{"compound": "amorphous SiO2 with 4.1 Si-CH3 groups/nm²", "system": "O atom (bonded to O and Si of the surface) of adsorbed atomic O, coverage 0.69 per nm²", "method": "r2SCAN+rVV10", "remark": "one small patch, and a learned potential made the glass; at best metastable, as a reacted form is lower; a bond of the surface opens", "distance from O to the surface O atom it is bonded to [angstrom]": 1.47, "O–Si(surf) bond length [angstrom]": 1.69, "z coordinate relative to the highest non-hydrogen atom of the slab without adsorbate [angstrom]": -1.0}
{"compound": "bixbyite In2O3", "space_group": "Ia-3, cubic", "system": "oxygen interstitial, charge +1, C1 symmetry", "method": "r²SCAN", "bond length r(O–O) in the defect center [angstrom]": 1.360, "total spin magnetic moment [Bohr magnetons]": 1}
{"compound": "monoclinic HfO2", "system": "oxygen interstitial next to an oxygen interstitial, charge +1, at a 3-fold site of O, C1 symmetry", "method": "HSE06 at r2SCAN's lattice", "minimum O-O bond distance at the defect site [angstrom]": 1.353, "bond length O-O (the 2nd shortest at the defect) [Å]": 1.453}
{"compound": "β-Ga2O3", "space_group": "C2/m, monoclinic", "system": "titanium at the gallium position next to an oxygen interstitial, charge +1, at a 6-fold site of Ga and a 3-fold site of O, C1 symmetry", "method": "RPBE at r2SCAN's lattice", "bond length r(O–O) in the defect center [angstrom]": 1.507}
{"compound": "corundum (Al2O3)", "system": "gallium at the aluminum position next to an oxygen interstitial, charge 0, C1 symmetry", "method": "r²SCAN", "bond length r(O–O) in the defect center [angstrom]": 1.456, "total spin magnetic moment [Bohr magnetons]": 0}
{"compound": "InGaZnO4 (indium gallium zinc oxide)", "space_group": "P2/m, monoclinic", "system": "magnesium at the zinc position next to an oxygen interstitial, Ga and Zn ordered in rows, charge +2, C1 symmetry", "method": "r²SCAN", "minimum O-O bond distance at the defect site [angstrom]": 1.447, "mean separation of the defect's magnesium atom from 3 neighbouring oxygen atoms [angstrom]": 1.938, "total spin magnetic moment [Bohr magnetons]": 0}
{"compound": "zincite (ZnO)", "system": "oxygen interstitial, charge +1, C1 symmetry", "method": "RPBE at r2SCAN's lattice", "bond length r(O–O) in the defect center [angstrom]": 1.411}
{"compound": "bare, unpassivated NiSi(010) (space group No. 62, Pnma setting, b shortest)", "system": "O atom (bonded to O, and to Si of the surface; one of 2 alike) of intact adsorbed O3, coverage 0.89 per nm²", "method": "r2SCAN+rVV10", "remark": "the thin slab distorts; the surface is metastable, as it has a lower form; at best metastable, as a reacted form is lower", "bonded O–O distance [angstrom]": 1.47, "O–Si(surf) bond length [angstrom]": 1.70, "z coordinate relative to the highest non-hydrogen atom of the slab without adsorbate [angstrom]": 1.6}